Computed values

We ran rev-vdW-DF2 on CH3C(C)C(C)(CH3)O adsorbed on Ru(0001) and found that its adsorbate net charge from Bader charge analysis is -1.33 e, its ΔΦ upon adsorption (1 adsorbate per 1.02 nm²) is -0.75 eV and its upper end of the adsorbate's harmonic vibrational spectrum is 3028 cm⁻¹.